## amorphous indium gallium oxide with an atomic In:Ga ratio of 1:1, O atom (neighbours In at 2.03 Å (which has 5 O), In at 2.09 Å (6 O), In at 2.12 Å (5 O)), sample 5, generated by quenching, no defect introduced, smeared by 1 eV, energy axis anchored to the peak position measured for ZnO
r²SCAN with a full core hole results
remark: such values missed their lab check; a learned potential made the glass
O K-edge absorption onset at a cross section of 0.25 Mb: 531.37 eV
center of gravity of the O K-edge absorption from 528 to 548 eV: 538.50 eV
location of the 1st of 5 maxima in the O K-edge absorption cross-section: 532.8 eV
O K-edge photoabsorption peak location (no. 2 of 5): 537.1 eV
E$_{peak}$ (O K-edge absorption, peak 3 of 5): 540.8 eV
4th peak energy in O K-XANES (of 5 peaks): 542.9 eV

## monoclinic HfO2 (space group P21/c), W on Hf's site next to Y on Hf's site, charge -1, spin 1, about C1 symmetry, nucleus: Y with 7 O at 2.17 to 2.36 Å, part of the defect, 3.31 Å from the atom with the most spin
r²SCAN on HSE06 geometries results
integrated spin magnetization in the atom's Voronoi volume: 0.002 electrons

## InAlP$_{2}$ (P-4m2) containing 1.4×10²¹ Zn atoms/cm³ in place of 12.5% of the In atoms, ordered alloy supercell, periodic charge-neutral doping, pristine r2SCAN lattice constants
r²SCAN results
remark: not checked against measurements
spin-orbit correction to the Fermi level's depth below the valence band maximum of the undoped host with rigid bands at the same hole density: 0.026 eV

## reaction Co(tmeda)Cl2* → Co(tmeda)Cl* + Cl* on Co/Si-terminated CoSi(100) precovered with 5.1 CH3 per nm², 1.56 nm² cell, tmeda: tetramethylethylenediamine
harmonic transition-state theory on RPBE//rev-vdW-DF2 results
remark: the barrier may be too high, as the path starts above the reactants' lowest state; may be too fast, as any rise to the separated fragments isn't counted; the reactant is unbound in this method, so this means little
lg(k$_{fwd}$/s⁻¹) at 200 °C: 0.3
lg(k$_{fwd}$/s⁻¹) at 300 °C: 2.3
lg(k$_{fwd}$/s⁻¹) at 400 °C: 3.8